According to isotropic Eliashberg theory in r2SCAN, cubic Y3MgO in Pm-3m has a Tc (iso. Eliashberg, r2SCAN, incl. any SOC correction) of 0.0 K.
According to isotropic Eliashberg theory in r2SCAN, tetragonal Zr3Ru in P4/mmm has a Tc (iso. Eliashberg, r2SCAN, incl. any SOC correction) of 2.6 K.
At the isotropic Eliashberg theory in r2SCAN level, orthorhombic Mg2ZrIn3 in Cmmm shows a Tc (iso. Eliashberg, r2SCAN, incl. any SOC correction) of 0.0 K.
At the isotropic Eliashberg theory in r2SCAN level, Ti2Nb2C3 in R-3m (spin-orbit: if heavy) shows a Tc (iso. Eliashberg, r2SCAN, incl. any SOC correction) of 0.0 K.
According to isotropic Eliashberg theory in r2SCAN, hexagonal close-packed Mg has a Tc (iso. Eliashberg, r2SCAN, incl. any SOC correction) of 0.0 K.
According to isotropic Eliashberg theory in r2SCAN, orthorhombic Sc2BeSi3 in Fmmm has a Tc (iso. Eliashberg, r2SCAN, incl. any SOC correction) of 0.0 K.
At the isotropic Eliashberg theory in r2SCAN level, orthorhombic Sc3RuSi3 in Pnma shows a Tc (iso. Eliashberg, r2SCAN, incl. any SOC correction) of 1.1 K.
At the isotropic Eliashberg theory in r2SCAN level, rhombohedral ZrNb3C4 in R-3m shows a Tc (iso. Eliashberg, r2SCAN, incl. any SOC correction) of 14.0 K.
According to isotropic Eliashberg theory in r2SCAN, A15 Nb3Rh has a Tc (iso. Eliashberg, r2SCAN, incl. any SOC correction) of 0.4 K.
According to Eliashberg theory (on r2SCAN's linear response, with PBEsol's spin-orbit correction), cubic Mg3HfIr4 in Im-3m (spin-orbit: if heavy) has a Tc (iso. Eliashberg, r2SCAN, incl. any SOC correction) of 0.0 K, a r2SCAN superconducting critical temperature from the anisotropic Eliashberg equations with any spin–orbit coupling (SOC) correction applied of 0.0 K, a λe-ph of 0.14, an Allen–Dynes logarithmic average frequency of 13.6 meV, a Sommerfeld constant from r2SCAN with any spin-orbit coupling correction included of 6.47 mJ/(mol K²) and a λ × mean-squared phonon energy from r2SCAN (SOC correction included, if any) of 45 meV².
According to isotropic Eliashberg theory in r2SCAN, orthorhombic Ti3SiO in Cmcm has a Tc (iso. Eliashberg, r2SCAN, incl. any SOC correction) of 0.0 K.
According to isotropic Eliashberg theory in r2SCAN, B1 TiC (spin-orbit: if heavy) has a Tc (iso. Eliashberg, r2SCAN, incl. any SOC correction) of 0.0 K.
According to isotropic Eliashberg theory in r2SCAN, B2 RuAl in Pm-3m (spin-orbit: if heavy) has a Tc (iso. Eliashberg, r2SCAN, incl. any SOC correction) of 0.2 K.
At the isotropic Eliashberg theory in r2SCAN level, SrLa5In6 in Immm shows a Tc (iso. Eliashberg, r2SCAN, incl. any SOC correction) of 0.2 K.
At the isotropic Eliashberg theory in r2SCAN level, cubic PrAg2In in Fm-3m shows a Tc (iso. Eliashberg, r2SCAN, incl. any SOC correction) of 0.3 K.
According to isotropic Eliashberg theory in r2SCAN, rhombohedral Sc2In2N in R-3m has a Tc (iso. Eliashberg, r2SCAN, incl. any SOC correction) of 0.8 K.
According to isotropic Eliashberg theory in r2SCAN, tetragonal Cu2Ag7 in I4/mmm has a Tc (iso. Eliashberg, r2SCAN, incl. any SOC correction) of 0.0 K.
At the isotropic Eliashberg theory in r2SCAN level, LaNi2Al3 in Cmcm shows a Tc (iso. Eliashberg, r2SCAN, incl. any SOC correction) of 0.0 K.
According to isotropic Eliashberg theory in r2SCAN, orthorhombic Nd5AsSe4 in Immm (spin-orbit: if heavy) has a Tc (iso. Eliashberg, r2SCAN, incl. any SOC correction) of 1.5 K.
At the isotropic Eliashberg theory in r2SCAN level, tetragonal Sc5Rh15B in P4/mmm shows a Tc (iso. Eliashberg, r2SCAN, incl. any SOC correction) of 0.9 K.
According to isotropic Eliashberg theory in r2SCAN, EuGe2-type CaSi2 has a Tc (iso. Eliashberg, r2SCAN, incl. any SOC correction) of 0.0 K.
According to isotropic Eliashberg theory in r2SCAN, rhombohedral Ti3ON in R3c has a Tc (iso. Eliashberg, r2SCAN, incl. any SOC correction) of 7.9 K.
At the isotropic Eliashberg theory in r2SCAN level, La2Zn17 in R-3m shows a Tc (iso. Eliashberg, r2SCAN, incl. any SOC correction) of 0.0 K.
According to isotropic Eliashberg theory in r2SCAN, cubic Ca2Pd6Be in Fm-3m has a Tc (iso. Eliashberg, r2SCAN, incl. any SOC correction) of 0.0 K.